First-principles data

At the GW (G0W0 from PBE) level, GaInCu2O4 (P-3m1, #164) (at 3 gigapascals) shows a theoretical electronic band gap of 1.69 eV.

At the PBE0@PBE level, high quartz (SiO2) shows a theoretical electronic band gap of 8.29 eV. When SiO2 (phase not stated) is measured, the band gap is 9.0 eV (300 K).

According to SevenNet-l3i5+D3(BJ) (machine-learned potential), NaRbO8I2 (R-3m, #166) has a volume per atom of 17.5 Å³ per atom.

According to r²SCAN, SnCaSc2O6 (R3, #146) has a theoretical lowest direct band-gap energy E_dir of 4.138 eV.

According to GGA-PBE, ZrMn6Al3As3 (P-6m2) (+1.5% biaxial strain in the (0001) plane) has a net magnetic moment μ of 0.93 Bohr magnetons per atom.

According to GGA-PBE, Mn2S3 (R-3c, #167) (remark: not the ground state) has a net magnetic moment μ of 0.80 Bohr magnetons per atom.

At the r²SCAN level, pyrochlore Os2Bi2O7 ((001) in-plane biaxial strain of +1.5%) shows a volume per atom of 12.9 Å³ per atom.

At the GGA-PBEsol level, TiSe (Pnma, #62) shows a longest Se–neighbour distance in the first coordination sphere of 2.713 Å.

According to PBEsol+D3, Al4Se3S (P3m1, #156) has a formation enthalpy of -0.77 eV/atom.

According to revPBE, CuZr (R-3m) has a formation enthalpy of 0.19 eV/atom.

According to AM05, GeSi2 (P-3m1, #164) has a conduction-band effective mass of 0.28 m_e.

At the rev-vdW-DF2 level, B6N5P (P-6m2) shows a theoretical electronic band gap of 0.42 eV.